Computed values

Ag2 Ga1 Te3 (Cc)
functional: r2SCAN+rVV10
incompressibility: 50 GPa